Simulation summary

HfNi5 in No. 65, cell parameters taken from HfPd5 | HSE06 | computed band gap 0.0 eV
chalcopyrite MgSiP2 in No. 122 | r2SCAN | shear modulus (Hill average) 38.43 GPa | Young's modulus (Hill average) 99.38 GPa | elastic constant C11 130.7 GPa | elastic constant C12 54.83 GPa | elastic constant C13 66.87 GPa | elastic constant C33 90.00 GPa